| formula | system | theory | remark | initial-state Zn 1s binding-energy shift (relative to its element's mean in the defect-free film) [eV] | initial-state Zn 1s binding-energy shift (relative to the same atom without the defect) [eV] |
|---|---|---|---|---|---|
| non-crystalline Ga-Zn oxide of metal composition Ga:Zn = 1:2 | Zn atom (bonded to 4 O; 3.03 Å from the defect) at interstitial H (charge -1; as a hydroxyl; nearest metals Ga at 2.3 Å, Zn at 2.4 Å, Zn at 2.6 Å, Zn at 2.7 Å and Zn at 3.0 Å) | r2SCAN meta-GGA | not checked against measurements; a learned potential made the glass; metals trap two of the electrons, and in HSE06 such forms are almost never as stable as charge +1; includes a lasting rearrangement of the glass; without the cell's charged background, about 0.2 eV higher per unit of positive charge; with the core hole its sign may differ | -0.03 | 0.30 |
| amorphous In-Zn oxide (In:Zn = 1:5) | Zn atom (bonded to 4 O; 3.63 Å from the defect) at an O vacancy (charge +2; the missing O was bonded to 3 In and 1 Zn; nearest metals In at 2.3 Å, In at 2.4 Å, In at 2.7 Å, Zn at 2.8 Å and Zn at 3.2 Å) | r2SCAN meta-GGA | not checked against measurements; a learned potential made the glass; without the cell's charged background, about 0.2 eV higher per unit of positive charge; with the core hole its sign may differ | 0.26 | 0.20 |
| amorphous Ga-Zn oxide (Ga:Zn = 1:1) | Zn atom (bonded to 4 O; 1.91 Å from the defect) at an O vacancy (charge +2; the missing O was bonded to 1 Ga and 2 Zn; nearest metals Zn at 1.9 Å, Ga at 2.4 Å, Zn at 2.4 Å, Ga at 2.7 Å and Zn at 2.8 Å) | r2SCAN meta-GGA | not checked against measurements; a learned potential made the glass; without the cell's charged background, about 0.2 eV higher per unit of positive charge; with the core hole its sign may differ | 0.36 | 0.65 |
| amorphous In-Ga-Zn oxide (In:Ga:Zn = 2:1:3) | Zn atom (bonded to 3 O; to 4 O without the defect; 2.57 Å from the defect) at an O vacancy holding two H (charge +2; as one H on metal and a hydroxyl; the missing O was bonded to 2 In and 2 Zn; nearest metals In at 2.1 Å, In at 2.2 Å, Zn at 2.6 Å, Zn at 3.1 Å and Zn at 3.2 Å) | r2SCAN meta-GGA | not checked against measurements; a learned potential made the glass; without the cell's charged background, about 0.2 eV higher per unit of positive charge; with the core hole its sign may differ | 1.15 | 0.83 |